Calculated properties

Task: estimate the LDA (VWN) result for Hf4InB2P (space group P-6m2) (using the Nb4InB2P cell parameters).
Answer: calculated VBM–CBM gap 0.0 eV